* Ca3MgO4 (Cmmm), -0.8% uniaxial strain along [001]: PBEsol volume 12.5 Å³/atom
* Pb3MoO6 (R-3), fixed Ca3MoO6 cell: PBEsol calculated smallest direct gap 1.099 eV